Calculated properties

When a single Co adatom on a single pseudomorphic layer of Ni on Cu(100) is calculated with RPBE (remark: not checked against measurements; the added element's arrangement is assumed), the adatom migration barrier for hopping in the most favourable direction is 0.947 eV and the activation energy for adatom exchange with a surface atom is 0.388 eV. When an O dangling bond with two Al back bonds close to the interface of amorphous Al2O3 on monolayer MoS2 (1.2 Å into the amorphous Al2O3 from interface 1, Fermi level at the VBM of monolayer MoS2, against H2 molecules) is calculated with r²SCAN+rVV10 (remark: one site in one model; not checked against measurements), the formation energy relative to the H-passivated site (q = 0) is 2.94 eV and the formation energy relative to the H-passivated site (q = -1) is 3.08 eV. We ran rev-vdW-DF2//r²SCAN+rVV10 on SiH2Cl2 on the rutile SnO2 (110) surface, bare (adsorbed as the whole molecule, 0.78 per square nanometre) (remark: not checked against measurements; depends on the slab's thickness; at best metastable, as a reacted form is lower in r2SCAN+rVV10) and found that its electronic adsorption energy ΔE_ads, exothermic negative is -0.91 eV. We ran LAK on r²SCAN geometries on the nearest metal to an H on metal at interstitial H (charge -1) in amorphous 1:1:4 indium-gallium-zinc oxide (remark: such values missed their lab check; a learned potential made the glass; some sites include a lasting rearrangement of the glass; most sites probably have a lower form) and found that its absolute ⁷¹Ga C_Q (highest of 4 sites where that metal is Ga) is 28.9 MHz and its 1σ dispersion of the absolute quadrupole coupling constant C_Q of gallium-71 over 4 sites occupied by gallium is 3.7 MHz. We ran HSE06 on r²SCAN geometries on an O atom (bonded to 1 Ga and 3 Zn; 3.87 Å from the defect) at interstitial H (charge -1; as a hydroxyl; nearest metals In at 2.6 Å, Zn at 2.6 Å, Ga at 2.7 Å, In at 2.7 Å and In at 2.7 Å) in InGaZnO4 (amorphous) (remark: such values missed their lab check; a learned potential made the glass; metals trap two of the electrons, and in HSE06 such forms are almost never as stable as charge +1) and found that its C_Q(¹⁷O) is -2.29 MHz. When one H atom captured in an O vacancy in a-InGaZnO_x (In:Ga:Zn = 1:2:1) (Ga–H–Zn bridge in charge state -1, Ga–H 1.60 Å, H–Zn 1.96 Å, min. H···O separation 2.67 Å) is calculated with DFT (r2SCAN) (remark: a learned potential made the glass; this method's wavenumbers just missed their lab check), the highest hydrogen mode frequency, harmonic is 1724 cm⁻¹ and the q_Bader(H) is -0.45 e. When MoO2Cl2 adsorbed on diamond(100)-(2×1), with one H on each dimer atom (coverage 0.99 per nm², intact) is calculated with r²SCAN+rVV10, the Q_Bader(adsorbate), net is -0.03 e and the vacuum energy level shift on adsorption is 0.27 eV. When the isolated neutral Tc–In diatomic system (lowest-lying state found, measured from the free-atom dissociation limit) is calculated with scalar-relativistic LDA (remark: not checked against measurements), the interaction energy ΔE_int at 0.8 Å is 581.6 eV, the interaction energy ΔE_int at 0.9 Å is 354.4 eV, the interaction energy ΔE_int at 1 Å is 225.0 eV, the interaction energy ΔE_int at 1.1 Å is 146.3 eV, the interaction energy ΔE_int at 1.2 Å is 95.76 eV and the interaction energy ΔE_int at 1.3 Å is 62.63 eV. When the surface reaction Al(C2H5)2* + ScCl3* ⟶ Al(C2H5)2Cl* + ScCl2* on the Al/Sc-terminated Al3Sc(111) slab is calculated with RPBE//rev-vdW-DF2 (remark: a lower path, on which other bonds change too, may exist; only an estimate, as no saddle converged), the activation barrier from reactants adsorbed at infinite separation is 1.14 eV. We ran RPBE on rescaled r²SCAN geometries on cleavage through a sheet of Os on Al sites in the (111) plane of Al (Fm-3m) (3.63 Os per nm² or 1 per 4 primitive cells of the plane, neutral cell, cut between atomic planes 2.30 Å apart) (remark: not checked against measurements) and found that its relaxed work of separation W_sep (both surfaces combined) is 1.773 J m⁻². We ran r²SCAN on HSE06 geometries on chlorine at the oxygen position (Cl_O) in m-zirconium dioxide (charge +2, spin 1/2, on the O site with 3 Zr at a mean 2.09 Å, about C1 symmetry, nucleus: Cl with 2 O at 2.40 to 2.60 Å and 4 Zr at 2.45 to 2.95 Å, part of the defect, 2.4 Å from the atom with the most spin) (remark: this charge is never the stable one) and found that its eQV_zz/h for ³⁵Cl is -18.6 MHz and its net unpaired spin inside the atomic Voronoi polyhedron is 0.167 electrons. We ran hybrid DFT (HSE06) on N on C's site with added H near the interface of SiO2 on 4H-SiC(11-20) (2.4 Å into the 4H-SiC from interface 1) (remark: one site in one model; the passivant doesn't stay bonded at the defect; not checked against measurements) and found that its passivation reaction energy referenced to H2 molecules, with the Fermi level at midgap of 4H-SiC (negative = exothermic) is -0.68 eV. We ran RPBE-D3//r²SCAN+rVV10 on SiCl4 on hydroxylated monoclinic HfO2(-111) with 2.3 terminal and 2.3 bridging OH per nm² (coverage 0.76 per nm², reacted: split into SiCl3 (on Hf and O) and Cl (on Hf), 1 Si-Cl bond opened) (remark: not checked against measurements; other products may be lower) and found that its energy change on reactive adsorption of the gas-phase molecule (negative if exothermic) is -1.87 eV. When the gas-phase ligand exchange Rh(CH2CHCH2)3 + AlI3 → Rh(CH2CHCH2)2I + Al(CH2CHCH2)I2 is calculated with transition-state theory with Eckart tunneling on r²SCAN-D4//ωB97X-D3(BJ) (remark: not checked against measurements; overstated, as the saddle lies below the reactants), the log10 of the high-pressure-limit rate constant (cm³ molecule⁻¹ s⁻¹) at 100 °C is -14.5, the log10 of the high-pressure-limit rate constant (cm³ molecule⁻¹ s⁻¹) at 200 °C is -13.7, the log10 of the high-pressure-limit rate constant (cm³ molecule⁻¹ s⁻¹) at 300 °C is -14.1 and the log10 of the high-pressure-limit rate constant (cm³ molecule⁻¹ s⁻¹) at 400 °C is -14.5. When the (101)[010] symmetric tilt grain boundary in θ-CuAl2 is calculated with DFT-PBEsol (remark: not checked against measurements; a lower structure may exist), the work of separation is 2.41 J m⁻². We ran r²SCAN+rVV10 on the band of the rock of NH2 bonded to Hf and Si (mixed with the twist of NH2 bonded to Hf and Si; one mode per cell) at the reacting site before the step N-HfCl3* + NH3 → N-HfCl2(NH2)* + HCl (earlier: HfCl4 binds at N-H and loses Cl as HCl) on β-Si3N4(0001) with NH2 and NH coverages of 6.0 and 6.0 nm⁻² (cell area 1.5 nm²) (remark: less sure, as it couples to atoms that were held) and found that its weight of the assigned motion in the band is 40 %. We ran PBEsol ΔSCF on r²SCAN+rVV10 geometries on an O atom (in O4Ru; bonded to Ru; accepting an H bond from O; one of 2 alike) of reacted RuO4 (turned into CH3O4Ru (with CH3 from the slab, on Si)) on TMS-functionalized α-cristobalite SiO2(101) with 2.4 O-TMS and 2.4 OH per nm² (surface coverage 0.61 nm⁻²) (remark: its lab check passed, but had no case like this; one of several forms of this termination; other products may be lower; less sure, as electrons probably drifted into a level that the hole pulls down) and found that its O 1s binding energy (referenced to the vacuum level of the adsorbate-free surface, calibrated to one measured line) is 536.91 eV and its XPS chemical shift of O 1s from the substrate component is -0.31 eV. We ran r²SCAN+rVV10 on GaMe3 adsorbed on hydroxylated wurtzite ZnO(0001), with 5.6 bridging OH per nm² (adsorbed as the whole molecule, 0.92 per square nanometre) (remark: the slab has an unscreened polarization field; at best metastable, as a reacted form is lower in r2SCAN+rVV10; a bond of the surface opens) and found that its E_def,surf is 0.80 eV, its adsorbate deformation energy is 0.57 eV, its adsorbate-surface interaction energy relative to the deformed fragments is -3.09 eV and its non-local dispersion part of the adsorption energy is -0.40 eV. We ran a collision-limit estimate on ωB97M(2)//PBE0-D3(BJ) on the gas-phase reaction WF(OH)5 → W(OH)5 + F (remark: not checked against measurements) and found that its upper bound on log10(k∞/s⁻¹) at 200 °C is -30.1, its upper bound on log10(k∞/s⁻¹) at 300 °C is -21.8 and its upper bound on log10(k∞/s⁻¹) at 400 °C is -16.0. When Al(Me-amd)(CH3) adsorbed on Ru(10-15) (Me-amd: N,N'-dimethylacetamidinate) is calculated with optB88-vdW//rev-vdW-DF2 (remark: the same calculation in rev-vdW-DF2 missed its lab check; some starts fell apart, so it may be short-lived), the E_form using solid Al and CH4, NH3 and H2 gases as references is 0.44 eV. When *CH3CHCH → *CH3CCH + *H on Al3Ti(110) (Al-terminated) is calculated with r²SCAN+rVV10//rev-vdW-DF2 (remark: not checked against measurements), the reaction energy with each species adsorbed separately is 0.02 eV. We ran scalar-relativistic r²SCAN on the isolated neutral S–Ta diatomic system (lowest-lying state found, measured from the free-atom dissociation limit) (remark: not checked against measurements) and found that its interaction energy ΔE_int at 0.6 Å is 876.6 eV, its interaction energy ΔE_int at 0.7 Å is 515.7 eV and its interaction energy ΔE_int at 0.8 Å is 317.2 eV. When Al(CH3)2* + RuCl4* → Al(CH3)2Cl* + RuCl3* on RuAl(100) (Al termination) is calculated with harmonic transition-state theory on r²SCAN+rVV10//rev-vdW-DF2 (remark: the same calculation in rev-vdW-DF2 missed its lab check on barriers), the log10 of the site-normalized forward rate constant in s⁻¹ at unit coverages, 200 °C is 9.9, the log10 of the site-normalized forward rate constant in s⁻¹ at unit coverages, 300 °C is 10.3 and the log10 of the site-normalized forward rate constant in s⁻¹ at unit coverages, 400 °C is 10.7. We ran HSE06 + one-dimensional multiphonon theory on a pair made of a gallium vacancy and tin at the gallium position (V_Ga–Sn_Ga) in alpha-gallium nitride (net magnetization 1 μB (q = -1), 0 μB (q = -2)) (remark: the carrier changes its orbital on the way; such values missed their lab check badly, and real capture can be far faster) and found that its direct multiphonon electron capture cross-section at room temperature, charge state -1 is 1.7e-20 cm², its direct multiphonon electron capture cross-section at 150 K, charge state -1 is 2.5e-21 cm², its direct multiphonon electron capture cross-section at 450 K, charge state -1 is 5.5e-20 cm², its direct multiphonon electron capture coefficient at room temperature for the defect in charge state -1 is 4.4e-13 cm³/s and its activation energy of the electron capture cross-section near 300 K, charge state -1 is 0.08 eV. When the gas-phase ligand exchange Ni(CH2CHCH2)Cp + Zn(C2H5)2 → Ni(C2H5)Cp + Zn(CH2CHCH2)(C2H5) is calculated with r²SCAN-D4//ωB97X-D3(BJ) (remark: not checked against measurements; the saddle lies below the separated products), the Δ‡H at 298 K (singlet PES, referenced to separated reactants) is -2.4 kJ mol⁻¹. When an ordered monolayer of the thiol C4H10S (R-SH → RS* + ½ H2, R = butyl) on unmodified iridium (111) (2-molecule cell, 4.49 molecules/nm²) is calculated with r²SCAN+rVV10 on rev-vdW-DF2 geometries (remark: not checked against measurements), the substrate work function before coating is 5.64 eV. We ran PBEsol ΔSCF on r²SCAN+rVV10 geometries on a C atom (in C5H7O; bonded to O and 2 C) of reacted acetylacetone (enol) (split into C5H7O (on Si) and OH (on Si)) on bare Si(100) in the p(2×2) buckled-dimer reconstruction (surface coverage 0.85 nm⁻²) (remark: not checked against measurements; other products may be lower; less sure, as electrons probably drifted into a level that the hole pulls down) and found that its C 1s CLS (ref. C in gas-phase acacH, bonded to O and 2 C, heavy-neighbour distances 1.25, 1.43 and 1.50 Å) is -1.62 eV. When the gas-phase dissociative electron attachment e⁻ + AuMe(NH3) → AuMe⁻ + NH3 is calculated with CCSD(T)//ωB97X-D3(BJ) (remark: not checked against measurements), the minimum energy thermochemically required for the reaction at 0 K is 0.64 eV. We ran DFT (r2SCAN) on a Si vacancy near the interface of pseudomorphic Si0.75Ge0.25 on Si(001) (3.4 Å into the Si from interface 1, at a site bonded to 4 Si) (remark: one site in one model; shallow levels aren't counted; a nearby site is lower; a lower state of another sort isn't counted) and found that its stable charge state q at EF = EV (Si0.75Ge0.25) is 0.00 e and its q(EF = E_CBM), Si0.75Ge0.25 is -2 e. We ran r²SCAN+rVV10 on vacancy-compensated Sc-doped Pca2₁ Hf0.5Zr0.5O2, Sc on 12.5% of cation sites and vacancies on 3.12% of O sites ((001) film, 0% epitaxial strain, one Hf14Zr14Sc4O62 SQS supercell) (remark: not checked against measurements) and found that its a lattice parameter is 5.216 Å, its cell length b is 5.044 Å and its lattice parameter c is 5.084 Å. We ran one-shot HSE06 on r²SCAN+rVV10 orbitals and geometries on an unsupported (112) thin film of I41/amd anatase TiO2 with a thickness of 6 metal-atom layers (bare surfaces) (remark: not checked against measurements) and found that its γ_surf (mean of both faces) is 0.86 J m⁻². When an O atom (bonded to 4 In; 3.94 Å from the defect) at an O vacancy holding one H (charge +1; as H on metal; the missing O was bonded to 4 In; nearest metals In at 2.0 Å, In at 2.3 Å, In at 2.6 Å, In at 2.7 Å and Ga at 3.4 Å) in amorphous 10:1:1 indium-gallium-zinc oxide is calculated with LAK on r²SCAN geometries (remark: such values missed their lab check; a learned potential made the glass), the C_Q(¹⁷O) is 2.28 MHz.